orthorhombic CuLa2PdSi4 in Amm2, No. 38 was studied in MS-B86bl (remark: doubtful: it includes the strain energy of another functional's geometry), where its ΔHf equals -0.7 eV atom⁻¹.
tetragonal GaRh2SnY in P4/nmm, No. 129 was studied in DFT (PBEsol), where its calculated electronic band gap equals 0.0 eV.
tetragonal Mn3NPt in P-4m2, No. 115 was studied in DFT (r2SCAN), where its density of states N(E) averaged over approximately EF ± 0.4 eV equals 0.422 states/eV per atom, its polycrystalline shear modulus in the Voigt-Reuss-Hill approximation equals 78.79 GPa, its VRH Young's modulus equals 198.9 GPa, its elastic modulus C11 equals 257.8 GPa, its elastic modulus C12 equals 69.03 GPa and its elastic modulus C13 equals 85.29 GPa.
Within HSE06+D3(BJ), monoclinic BrI3Ta in C2/m, No. 12 is found to have a conduction-band effective mass of 1.16 mₑ.